First-principles data

crystal  space group  system  theory  remark  ∫(ρ↑ − ρ↓) dV over the atom's Voronoi cell [electrons]
HfO2  Pca21  La on Hf's site next to Ta on Hf's site, charge +1, spin 1/2, about C1 symmetry, nucleus: Hf with 7 O at 2.02 to 2.24 Å, 2.09 Å from the atom with the most spin  DD-PBE0 on HSE06 geometries  a lower, rearranged state exists; the electron may be partly the host's own  -0.012